Calculated properties

| Compound | Space group | System | lab value | Theory | Result |
|---|---|---|---|---|---|
| HgCuAgGeTe₄ | I-4, no. 82 | - | - | r2SCAN | heat of formation -0.14 eV atom⁻¹ |
| Ni₇Ta₂ | C2/m, no. 12 | (011) slab, nonmagnetic calculation | - | r2SCAN | specific surface energy 2.84 J m⁻² |
| Ga₂Nb₃ | P4/mbm, no. 127 | (221) slab | - | r2SCAN | specific surface energy 2.41 J m⁻² |
| AlTi₂C MAX phase | - | - | - | r2SCAN | heat of formation -0.79 eV atom⁻¹ |
| SrNi4O8 | R-3m | element: Ni | - | PBEsol+U+V (U and V by linear response) | maximum local magnetic moment (PBEsol+U+V) 1.68 μB |
| Ga₂Ca₂S₅ | P-3m1, no. 164 | - | - | r²SCAN+rVV10 | B0 43 GPa |
| YSbSe₃ | P2₁/m, no. 11 | (001) slab | - | r2SCAN | IP 5.87 eV |
| OsGd₂ | Fm-3m, no. 225 | - | - | r²SCAN+rVV10 | maximum atomic magnetic moment μ_max 7.11 μB; volume magnetization μ0M 0.00 T; absolute spin polarisation at the Fermi level 0.00 %; min(E_non-FM) − EFM -5 meV per magnetic atom |
| CuGaTeS | Cc | - | - | r2SCAN | density 5.38 g/cm³; energy above the lowest-energy combination of other phases 40 meV/atom; energy of cohesion 3.47 eV atom⁻¹ |
| Ga₂₄PdCo₁₁ | I4/mmm, no. 139 | - | - | r2SCAN | heat of formation -0.21 eV atom⁻¹ |
| cubic pyrochlore Y₂Ge₂O₇ | - | - | Y2Ge2O7 (P41212): refractive index 1.84 | r²SCAN, of the electrons alone, at long wavelengths | RI 2.020; birefringence 0.000 |
| Y₂₄La₇SrO₄₈ | P-1, no. 2 | - | - | HSE06 | volume per atom 15.7 Å³/atom |